Simulation summary

| crystal | system | method | remark | Bader partial charge on the reacting O atom in the transition-state structure [e] | Bader partial charge on the reacting As atom in the transition-state structure [e] |
|---|---|---|---|---|---|
| methylated amorphous SiO$_{2}$ with 2.8 Si-CH$_{3}$/nm² and 1.4 OH/nm² (model of SiOCH) | reaction O-H* + AsH3 → O-AsH2* + H2, simulation cell cross-section 1.45 nm² | r2SCAN+rVV10 | one patch of a glass that a learned potential made; the slab may have a lower form | -1.42 | 1.03 |